Computed values

At the r2SCAN+D4 level, GeTe (P63/mmc) shows an energy of formation of 0.02 eV per atom. Experiment gives GeTe (R3m) a formation enthalpy of -7.8 kcal/mol (298 K). According to DFT (r2SCAN), GdSeF (No. 129) has an energy of formation of -3.16 eV per atom.